## Ge dangling bond backed by two Si and one Ge near the interface of SiO2 on relaxed Si0.5Ge0.5(001), 0.9 Å into the Si0.5Ge0.5 from interface 1, total charge 0, reaction: Ge• + HF → Ge-F + H
LC-ωPBE + transition-state theory with a kT/h prefactor results
remark: one path at one site in one model; the released atom ends up bonded, not free; the products have a lower arrangement; not checked against measurements
log10(k_rev/s⁻¹) with zero-point energy correction at 125 °C: -0.6
log10(k_rev/s⁻¹) with zero-point energy correction at 400 °C: 5.2

## corundum (Al2O3), sulfur dopant on an oxygen site, net spin 0 μB at charge +2 and 1 μB at charge +1
r2SCAN results
remark: one charge is never the lowest (negative U); this method missed its lab check
E(2+/1+) - E_VBM: 0.82 eV
E_CBM - E(2+/1+): 6.33 eV

## F-loss channel forming TaF(OH)⁻ in DEA to gaseous TaF2(OH)
r2SCAN-D4//ωB97X-D3(BJ) results
remark: not checked against measurements; a ground state's spin is unsure
thermochemical onset at 0 K: 5.79 eV

## Ni substituting for Si at the coincidence interface of Pnma NiSi(010) with two sheets of graphene, one antisite atom per 1.13 nm², matched at 4:21 surface cells, rotated by 12.6°, graphene strained by 2.4% and 1%
RPBE+D4 results
remark: not checked against measurements; an idealized interface, with no sites tried inside the graphene
solute segregation energy to the energetically preferred site from a substitutional site in bulk NiSi (negative if bound): -1.39 eV